[LDA] Ga2PN (P-4m2): ΔE_mix vs. F-43m GaN and F-43m GaP = 240.9 meV atom⁻¹
[HSE06@PBE] SiGe3O8 (P-4m2): calculated Eg = 5.44 eV
[rev-vdW-DF2] SnBiSbTe4 (R3m), Sb_{Te} (q = 0) defect (next to 3 Sb and 3 Sn), 28-atom simulation cell, with respect to the elemental phases: E_form = 0.80 eV
[PBEsol] Ba2SnO4, (001)-cut slab, ~13 Å thick, outermost Ba replaced by Sr: E_vac − E_CBM = 2.03 eV